Simulation summary

| crystal | space group | case | functional | zero-frequency dielectric constant ε(0) given to AMSET | effective polar optical phonon energy [meV] |
|---|---|---|---|---|---|
| CdZnSb4 | P21/c | - | phonons at Γ and the response to a field (r2SCAN+rVV10) | 14.6 | 14 |
| RbCuHfS3 | Cmcm | temperature: 900, bands: hse06, carriers: electrons, doping: 19 | phonons at Γ and the response to a field (r2SCAN) | 26.9 | 26 |
| HgW₂Se₄ | P3̄m1 | temperature: 600, bands: hse06, carriers: electrons, doping: 19 | phonons at Γ and the response to a field (r2SCAN+rVV10) | 13.4 | 17 |
| Ag₂GaAlTe₄ | I4̄2m | temperature: 600, bands: hse06, carriers: electrons, doping: 19 | phonons at Γ and the response to a field (r2SCAN+rVV10) | 11.0 | 26 |
| CuZn₂Au₃Si₂Te₈ | P4̄ | - | phonons at Γ and the response to a field (r2SCAN) | 16.6 | 12 |
| Mg₃HgAs₁₆ | C2 | temperature: 300, bands: hse06, carriers: holes, doping: 19 | phonons at Γ and the response to a field (r2SCAN) | 19.8 | 9 |
| Ag₂ZnGeS₄ | P4̄2m | temperature: 900, bands: hse06, carriers: holes, doping: 19 | phonons at Γ and the response to a field (r2SCAN) | 9.3 | 34 |
| RaPo | Fm3̄m | temperature: 600, carriers: electrons, doping: 19 | phonons at Γ and the response to a field (r2SCAN+rVV10) | 11.5 | 13 |
| Se₂S | C2 | temperature: 600, bands: hse06, carriers: holes, doping: 19 | phonons at Γ and the response to a field (r2SCAN+rVV10) | 8.9 | 21 |
| BaCeAs₂ | R3̄m | temperature: 600, bands: hse06, carriers: holes, doping: 19 | phonons at Γ and the response to a field (r2SCAN+rVV10) | 28.5 | 23 |
| InAlSb₂ | R3m | temperature: 600, bands: hse06, carriers: holes, doping: 19 | phonons at Γ and the response to a field (r2SCAN+rVV10) | 13.7 | 25 |
| CsSn₂GeSb₃ | Pnma | temperature: 900, bands: hse06, carriers: electrons, doping: 19 | phonons at Γ and the response to a field (r2SCAN) | 16.1 | 9 |